LDA predicts that beta-MoB [Cmcm, #63] (remark: without LO-TO splitting) has a maximum zone-center phonon frequency (no LO-TO splitting) of 707 cm⁻¹.
HSE06 predicts that Fr2ZnF5 [P4/mmm, #123] (+2% uniaxial strain along [110]) has a minimum optical phonon frequency ω_min at the Γ point (imaginary modes negative) of 38.79 cm⁻¹.
WC gives Ta2IrPtCu2Al2 [P-4m2, #115] a density of states within about 0.2 eV of the Fermi energy of 0.394 states/eV per atom.
HSE06 predicts that ordered AlP0.5As0.5 [R-3m, #166] has a calculated E_g (direct) of 1.258 eV.